Calculated properties

We ran rev-vdW-DF2 on Pb3Bi2Te6 (space group R-3m, no. 166) (anion: Te) and found that its ΔE_rxn for hydrolytic decomposition yielding H2Te is 0.87 eV per H₂O.